Simulation summary

LiAg3ZnAl [I4/mmm]
functional: r²SCAN
bulk modulus: 89 GPa

BaNi2Si2O8 [P-1]
functional: r2SCAN+U
largest local moment: 1.05 Bohr magnetons
magnetization: 0.00 T
energy of the lowest non-ferromagnetic order relative to the ferromagnetic state: -11 meV per magnetic atom

potassium hexafluorocobaltate(III) [Fm-3m]
functional: PBE+U
calculated minimum direct band gap: 3.25 eV

VCr4GaSi2 [I4/mcm]
functional: r²SCAN
formation energy from the elements: -0.21 eV per atom

Ra2ZrTiO6 [Amm2]
functional: PBEsol, at 300 K with vibrations
V(300 K) from PBEsol including phonons: 14.49 Å³/atom

RbTaSe3 [Cmc21]
functional: r2SCAN+rVV10
mass density: 5.89 g/cm³
cohesive energy per atom: 4.59 eV per atom
density of states at the Fermi energy: 0.07 per eV per atom

KSc(SO4)2 [P-3m1]
functional: HSE
volume: 15.6 Å³/atom

NiMnTi2O6 [P1]
functional: r2SCAN+U
volume: 10.5 Å³/atom

ScNi2Al [Fm-3m]
functional: r²SCAN
mass density: 5.80 g/cm³
decomposition energy ΔE_d (compound minus competing phases): -5 meV/atom
cohesive energy per atom: 4.85 eV per atom
density of states at the Fermi energy: 0.54 per eV per atom

Nb2MnB2 [P4/mbm]
functional: r²SCAN
formation energy from the elements: -0.64 eV per atom

TiF2 [P42/mnm], transition: Curie
functional: r2SCAN+U fit to orders
Weiss temperature θ from a fit to spin-configuration energies: 15 K

NaMn2O3(OH) [P-1], species: CO2
functional: r2SCAN+U+rVV10
negative of the reaction energy for CO2 uptake: 1.37 eV per molecule
gravimetric CO2 uptake in the first step: 11.1 %

RbAgC2 [P-6m2]
functional: DD-RSH-CAM with spin-orbit coupling
calculated minimum direct energy gap less the fundamental gap with the dielectric-dependent range-separated hybrid DD-RSH-CAM: 0.00 eV

Ti5BeTe2 [I4/mcm]
functional: r²SCAN
magnetization M: 0.00 μ_B/atom

LaPdGe2 [Cmcm]
functional: r²SCAN
volume: 21.2 Å³/atom

Na3Co3Al2O9 [P321]
functional: r2SCAN+U
formation energy from the elements: -1.96 eV per atom